Calculated properties

sodium manganese oxide (NaMnO4) (P21/c, #14), Fe atom occupying a Mn lattice site (Fe_Mn), 1 in 4 by r2SCAN+rVV10 → energy of substitution 2.95 eV
La5IrGa2 intermetallic (Pbam, #55) by r²SCAN → cell length a 8.122 angstrom, cell length b 12.29 angstrom, cell length c 4.782 angstrom, calculated density 7.143 g/cm³, avg. NN distance r_NN 2.982 angstrom, minimum interatomic distance 2.762 angstrom
MgAc2O4 (I4/mmm), P substituting for O (next to 2 Mg), 1 in 20 by TASK → computed occupied-unoccupied gap 1.178 eV
barium nickel oxide (BaNi4O8) (R-3m, #166), Sn atom occupying a Ni lattice site (Sn_Ni) (site 1 of 2), 1 in 8 by LDA (remark: doubtful: it includes the strain energy of another functional's geometry) → energy of substitution -1.36 eV
A15 SnV3, In atom occupying a vanadium lattice site (In_V), 1 in 24 by r²SCAN → energy of substitution 0.88 eV
Ag4Al3 intermetallic (Immm, #71), (100) surface plane, 7.6 Å film by v2-sregTM → D(E) averaged from about 0.2 eV below to about 0.2 eV above E_F 0.296 states/eV per atom
rock-salt ScSe, Rh atom occupying a Sc lattice site (Rh_Sc), 1 in 16 by HSE → D(E) averaged from about 0.4 eV below to about 0.4 eV above E_F 0.437 states/eV per atom
TiTaW4 intermetallic (Cmmm, #65), (100) surface plane, 6.7 Å film by r²SCAN → avg. NN distance r_NN 2.683 angstrom, distance between the top and bottom atomic planes of the slab 4.515 angstrom, minimum interatomic distance 2.627 angstrom
titanium tin platinum selenide (TiSnPt2Se8) (P3m1, #156), Al atom occupying a Sn lattice site (Al_Sn), 1 in 4 by HSE06+D3(BJ) → D(E) averaged from about 0.4 eV below to about 0.4 eV above E_F 0.133 states/eV per atom
Rh2Ga2Ge (P-3m1), neutral Rh-on-Ge antisite, 30-atom cell by HSE → D(E) averaged from about 0.4 eV below to about 0.4 eV above E_F 0.380 states/eV per atom
CuLaBaS2Se (Cmcm, #63), P atom occupying a Se lattice site (P_Se), 1 in 6 by r²SCAN → energy of substitution 2.14 eV
B20 NiSi (P213, #198), (001) surface plane, 6.7 Å film by r²SCAN → vacuum work function 4.68 eV [expt.: NiSi (Pnma): work function 4.84 eV (approximate value)]
TaPt intermetallic (P4/mmm, #123) by r2SCAN+SOC → atomic volume 16.1 Å³/atom
SrMg4Ge3 (P4/mmm), Ca substituting for Sr, 1 in 4 by GGA-PBEsol → energy of substitution 0.32 eV
ScTiCu4Al2 (I41/amd) by GGA-PBEsol (remark: without LO-TO splitting) → highest optical phonon frequency at Γ 318 cm^-1
Ir2Rh intermetallic (I4/mmm, #139), (100) surface plane, 4.0 Å film by EV93 (remark: doubtful) → D(E) averaged from about 0.2 eV below to about 0.2 eV above E_F 1.870 states/eV per atom
SrSn2Te3 (P-3m1), (11-20) surface, 6.8 Å film by GGA-PBEsol → E_surf 0.53 J m⁻²
tantalum iridium aluminum antimonide (Ta2Ir2AlSb) (I-42d, #122) by GGA-PBEsol → harmonic mean of the directional hole effective masses 0.474 m_e, Voigt–Reuss–Hill shear modulus 83.16 GPa, aggregate Young's modulus Y (VRH) 219.0 GPa, C11 294.3 GPa, C12 153.5 GPa
foordite (Nb2SnO6), (001) surface plane, 8.3 Å film by HSE → computed smallest direct gap 3.520 eV
BaIn3Bi intermetallic (I4mm, #107) by HISS → D(E) averaged from about 0.2 eV below to about 0.2 eV above E_F 0.319 states/eV per atom
Zr3N2 (Immm) by PET-OMAD-S (machine-learned potential) → formation enthalpy -1.69 eV atom⁻¹
Ti4FeRh intermetallic (P4/mmm, #123), (101) surface plane, 11.4 Å film by r2SCAN+rVV10 (remark: doubtful: it includes the strain energy of another functional's geometry) → E_surf 2.73 J m⁻²
ordered Sr0.5Ca0.5PdP (Pmm2, #25) by GGA-PBEsol → formation enthalpy -1.04 eV atom⁻¹
BaSrMgPd intermetallic (R3m, #160), neutral H interstitial (H_i), 28-atom cell, from the pure elements by LDA (remark: doubtful: it includes the strain energy of another functional's geometry) → E_f -0.71 eV